Simulation summary

Calculations on ordered Ba₀.₅Ca₀.₅TiO₃ (space group Amm2) with HSE06, of the electrons alone, at long wavelengths yield a birefringence of 0.098 and a refractive index of 2.086.
With r²SCAN, of the electrons alone, at long wavelengths, we obtain for zircon-type ScAsO₄ a birefringence of 0.146 and a refractive index of 1.960.
Calculations on TlAs₃O₈ (space group P-3) with HSE06, of the electrons alone, at long wavelengths yield a birefringence of 0.012 and a refractive index of 1.763.
With r²SCAN, of the electrons alone, at long wavelengths, we obtain for ordered Mg₀.₅Hg₀.₅SiP₂ (space group I-4) a birefringence of 0.076 and a refractive index of 3.121.
Calculations on FeTe₆O₁₃ (space group R-3) with HSE06, on the structure from r²SCAN+U, of the electrons alone, at long wavelengths yield a birefringence of 0.124 and a refractive index of 2.156.
With r²SCAN, of the electrons alone, at long wavelengths, we obtain for SnTe (space group Pnma) a birefringence of 0.739 and a refractive index of 4.494. In the lab, SnTe (Fm-3m) shows a refractive index of 6.5.
Calculations on Ba4Mo3O10 (space group I4/mmm) with PBEsol+U, on the structure from r²SCAN+U, of the electrons alone, at long wavelengths yield a birefringence of 0.380 and a refractive index of 2.600.
Calculations on SbO₅P (space group C2/c) with HSE06, of the electrons alone, at long wavelengths yield a birefringence of 0.050 and a refractive index of 1.705.
With HSE06, of the electrons alone, at long wavelengths, we obtain for Lu₂Ge₂O₇ (space group C2/m) a birefringence of 0.036 and a refractive index of 1.778.
Calculations on Bi4ZnO9 (space group P2/c) with r²SCAN, of the electrons alone, at long wavelengths yield a birefringence of 0.120 and a refractive index of 2.471.
With PBEsol+U, on the structure from r²SCAN+U, of the electrons alone, at long wavelengths, we obtain for spiroffite-type Co₂Te₃O₈ a birefringence of 0.237 and a refractive index of 2.166.
Calculations on Sn₃O₄ (space group P4₂/mbc) with r²SCAN, of the electrons alone, at long wavelengths yield a birefringence of 0.033 and a refractive index of 2.269.
With HSE06, of the electrons alone, at long wavelengths, we obtain for Zn₃LuN₃ (space group P6₃/mmc) a birefringence of 0.006 and a refractive index of 2.575.
Calculations on La₃SbO₃ (space group C2/m) with r²SCANh, of the electrons alone, at long wavelengths yield a birefringence of 0.520 and a refractive index of 2.717.
With r²SCANh, of the electrons alone, at long wavelengths, we obtain for BeMgSi₂As₄ (space group I-4) a birefringence of 0.056 and a refractive index of 2.978.
With r²SCAN, of the electrons alone, at long wavelengths, we obtain for GeAs₄Te₇ (space group P-3m1) a birefringence of 2.132 and a refractive index of 7.504.
Calculations on AlI₃O₉ (space group P6₃) with r²SCAN, of the electrons alone, at long wavelengths yield a birefringence of 0.089 and a refractive index of 1.941.
Calculations on alpha-Al₂O₃ (space group R-3c) with r²SCAN, of the electrons alone, at long wavelengths yield a birefringence of 0.009 and a refractive index of 1.749. Experiment gives Al2O3 (R-3c) a size of the birefringence of 0.008 (sapphire, single crystal, at 1053 nm) and a refractive index of 1.76 (sapphire, birefringent).
Calculations on HgZn3Te4 (space group I-42m) with r²SCAN, of the electrons alone, at long wavelengths yield a birefringence of 0.033 and a refractive index of 2.979.
Calculations on WTiCa₂O₆ (space group P2₁/c) with HSE06, on the structure from r²SCAN+U+rVV10, of the electrons alone, at long wavelengths yield a birefringence of 0.150 and a refractive index of 2.820.
With PBEsol+U, on the structure from r²SCAN+rVV10, of the electrons alone, at long wavelengths, we obtain for SnMnTl₂Se₄ (space group I-42m) a birefringence of 0.094 and a refractive index of 3.156.
Calculations on MgO (space group F-43m) with r²SCAN, of the electrons alone, at long wavelengths yield a birefringence of 0.000 and a refractive index of 1.687. When MgO (periclase, Fm-3m) is measured, the refractive index is 1.74 (visible light).
With r²SCANh, of the electrons alone, at long wavelengths, we obtain for BeZnO₂ (space group I-42d) a birefringence of 0.018 and a refractive index of 1.853.
Calculations on BaSb₂O₇B₂ (space group Pnma) with r²SCAN, of the electrons alone, at long wavelengths yield a birefringence of 0.140 and a refractive index of 1.850.